Calculated properties

When hexagonal ZnS(101̄0) [4H polytype]/HfS₂(0001) is calculated with r²SCAN+rVV10 with HSE06 band edges, the valence band discontinuity ΔEv (positive if higher in the film) is 0.546 eV and the conduction band discontinuity ΔEc (positive if higher in the film) is 2.14 eV.
We ran r²SCAN+rVV10 with HSE06 band edges on AlN(112̄0)/Ga₂AsP(100) [zincblende (110)] and found that its valence band discontinuity ΔEv (positive if higher in the film) is -2.31 eV and its conduction band discontinuity ΔEc (positive if higher in the film) is 1.58 eV.
We ran r²SCAN+rVV10 with HSE06 band edges on SrS(100)/cubic PbTiO₃(100) and found that its valence band discontinuity ΔEv (positive if higher in the film) is 0.656 eV and its conduction band discontinuity ΔEc (positive if higher in the film) is 1.37 eV.
We ran r²SCAN+rVV10 with HSE06 band edges on BaSnO₃(110)/MgWO₄(110) and found that its valence band discontinuity ΔEv (positive if higher in the film) is 0.407 eV and its conduction band discontinuity ΔEc (positive if higher in the film) is -1.82 eV.
When Si(110)/Ba₂TiO₄(101̄) is calculated with r²SCAN+rVV10 with HSE06 band edges, the valence band discontinuity ΔEv (positive if higher in the film) is 3.57 eV and the conduction band discontinuity ΔEc (positive if higher in the film) is -1.08 eV.
We ran r²SCAN+rVV10 with HSE06 band edges on YOF(0001)/Sr₂TiO₄(001) and found that its valence band discontinuity ΔEv (positive if higher in the film) is -2.38 eV and its conduction band discontinuity ΔEc (positive if higher in the film) is 0.746 eV.
We ran r²SCAN+rVV10 with HSE06 band edges on MgV₂O₆(001)/ZnV₂O₆(001), coincidence cell 2 and found that its valence band discontinuity ΔEv (positive if higher in the film) is -0.242 eV and its conduction band discontinuity ΔEc (positive if higher in the film) is 0.155 eV.
We ran r²SCAN+rVV10 with HSE06 band edges on I4/mmm PbF4(001) on F-43m CdS(110), fit 2 and found that its valence band discontinuity ΔEv (positive if higher in the film) is -2.97 eV and its conduction band discontinuity ΔEc (positive if higher in the film) is -1.33 eV.
When P63/mmc MoS2(0001) on F-43m InP(111)B is calculated with r²SCAN+rVV10 with HSE06 band edges, the valence band discontinuity ΔEv (positive if higher in the film) is 0.580 eV and the conduction band discontinuity ΔEc (positive if higher in the film) is 0.644 eV.
When AlAs(110)/perovskite CaSnO₃(001) is calculated with r²SCAN+rVV10 with HSE06 band edges, the valence band discontinuity ΔEv (positive if higher in the film) is 2.95 eV and the conduction band discontinuity ΔEc (positive if higher in the film) is 0.726 eV.
When KCl(100)/Cu₂CdSnTe₄(001) is calculated with r²SCAN+rVV10 with HSE06 band edges, the valence band discontinuity ΔEv (positive if higher in the film) is -3.25 eV and the conduction band discontinuity ΔEc (positive if higher in the film) is 2.83 eV.
When KHoS₂(101̄4)/Bi₂O₂Se(103) is calculated with r²SCAN+rVV10 with HSE06 band edges (remark: 4f levels left out), the valence band discontinuity ΔEv (positive if higher in the film) is -0.0141 eV and the conduction band discontinuity ΔEc (positive if higher in the film) is 2.22 eV.